DFT results

We ran r2SCAN on Mg6CdZnO8 (P2/m) (+1% biaxial strain parallel to (010)) and found that its volume is 10.0 Å³/atom.